Calculated properties

Calculations on CaO6SrTiZr (space group I-4) with DFT-LDA (remark: doubtful: the cell and its end members may not have kept one structure) yield an energy of mixing from Sr2ZrTiO6 and Ca2ZrTiO6 in the I4/m structure of 1.464 meV/atom.